| Formula | Space group | Theory | Remark | Result |
|---|---|---|---|---|
| triclinic ZnNi8P2 | P-1, #2 | r²SCAN | - | plasma frequency 3.29 eV; rms Fermi velocity 2.67 ×10⁵ m/s; resistivity times mean free path 12.8 ×10⁻¹⁶ Ω m²; lowest plasma frequency 2.69 eV; highest plasma frequency 3.92 eV; resistivity times mean free path along best axis 9.42 ×10⁻¹⁶ Ω m² |
| tetragonal Ni4Ta | I4/m, #87 | r²SCAN | - | site moments (Ni) 0.09 μB |
| monoclinic TiAl2SrO6 | C2/c, #15 | r²SCAN | - | mean Bader basin volume (Sr) 17.3 Å³; mean Bader basin volume (Al) 3.4 Å³; mean Bader basin volume (Ti) 8.5 Å³; mean Bader basin volume (O) 16.5 Å³ |
| rhombohedral Co2Ba2FrF9 | R3m, #160 | r²SCAN+U | - | energy of formation -3.22 eV per atom |
| C11H11BrN2O2S | P-1 | r²SCAN + spin-orbit coupling | - | valence spin splitting 0.00 meV; valence spin splitting coefficient α 0.00 eV Å; conduction spin splitting 0.00 meV; conduction spin splitting coefficient α 0.00 eV Å |
| monoclinic Ta2CrSe6 | C2/m, #12 | r²SCAN+rVV10 | - | mean Bader charge (Cr) 1.21 e; mean Bader charge (Ta) 1.83 e; mean Bader charge (Se) -0.81 e |
| monoclinic Ga2CdBr2Cl2 | C2/m, #12 | r²SCAN+rVV10 | - | mean electron mass 0.53 electron masses |
| tetragonal Cu5Pd4Rh | P4/mmm, #123 | r²SCAN | - | interband ε2 (3 eV) 11; interband ε2 (5 eV) 5.1 |
| monoclinic UBi2Cs3Te6 | C2/m, #12 | r²SCAN+rVV10 | - | electron density of states mass 0.96 m_e; effective density of conduction states at 300 K 2.4e+19 per cm³; distance to the next conduction band of its spin 0.20 eV; hole mass 38 m_e; hole density of states mass 14 m_e; effective density of valence states at 300 K 1.3e+21 per cm³ |
| tetragonal Rh4LaCaGe4 | P4/mmm, #123 | r²SCAN | - | absorption of a small sphere in water (400 to 700 nm) 18 μm²/μm³; absorption of a small sphere in water (700 to 1350 nm) 6.4 μm²/μm³ |
| tetragonal Al4La5Br4 | I4/mcm, #140 | r²SCAN+rVV10 | - | reflectance (450 nm) 43 %; reflectance (550 nm) 48 %; reflectance (633 nm) 43 %; reflectance (650 nm) 43 % |
| orthorhombic nickel(II) sulfate (NiSO4) | Cmcm, #63 | r²SCAN+U | - | quadrupole coupling size (S) 1.80 MHz; highest NQR line (S) 0.999 MHz |
| orthorhombic Na2HoWO8P | Ibca, #73 | HSE | 4f levels left out | calculated least direct gap 6.47 eV; calculated band gap with spin-orbit coupling 6.42 eV; calculated least direct gap with spin-orbit coupling 6.42 eV |
| ilmenite-type lithium metaarsenate | - | r²SCAN shifted to the HSE06 gap | - | onset of direct absorption at 1 per μm 6.07 eV; calculated onset above band gap 0.22 eV; onset of direct absorption at 10 per μm 6.52 eV; direct absorption at 589 nm 0.00 per μm; efficiency of an ideal solar cell 0.5 μm thick by direct absorption 0.0 % |
| YPdZn | Cmcm | r²SCAN | - | interband ε2 (0.5 eV) 49; interband ε2 (0.75 eV) 38; interband ε2 (1 eV) 39; interband ε2 (1.25 eV) 26; interband ε2 (1.5 eV) 19; interband ε2 (2 eV) 11 |
| CoMnAsO6 | C2/c | r²SCAN+U | - | energy of formation -1.45 eV per atom |